Computed values

compound & case & functional & remark & result \\
\hline
bare W(110) & reaction SiH(NMe2)3 → Si(NMe2)3* + H* (SiH(NMe2)3 = tris(dimethylamino)silane) at a full inhibitor layer of aniline (bound by aniline → C6H6N* + ½ H2; 2.7 per nm²), 1.48 nm² cell & r²SCAN+rVV10 & not checked against measurements & ETS − E(separated reactants) 0.85 eV; Ea from the adsorbed state 1.69 eV; reaction energy before product desorption, relative to the separated reactants -1.09 eV \\
a-HfO2 with an OH site density of 6.7 sites/nm² & reaction O-H* + Hf(NEtMe)4 → O-Hf(NEtMe)3* + HNEtMe (Hf(NEtMe)4 = tetrakis(ethylmethylamido)hafnium) at a full inhibitor layer of ethanol (bound by EtOH + OH* → C2H5O* + H2O; 5.9 per nm²), 1.19 nm² cell & optB88-vdW//r²SCAN+rVV10 & not checked against measurements; a lower path may exist; from a constrained structure, not a true saddle; one patch of a glass that a learned potential made & ETS − E(separated reactants) 4.25 eV; change in transition-state energy on inhibition, inhibited minus uninhibited, most favourable site on each surface 6.43 eV \\